Calculated properties

- ZnAg in P4/nmm: r2SCAN (remark: doubtful) mean Fermi velocity ⟨vF⟩ 11.82 10⁵ m/s
- CdZnPtRh in #47, lattice parameters set to RhPtZnIn values: r2SCAN (remark: doubtful) mean Fermi velocity ⟨vF⟩ 5.825 10⁵ m/s
- AlIn2La in #123: SCAN (remark: doubtful) mean Fermi velocity ⟨vF⟩ 6.548 10⁵ m/s
- ZnRh3 in #123: PBEsol (remark: doubtful) mean Fermi velocity ⟨vF⟩ 3.142 10⁵ m/s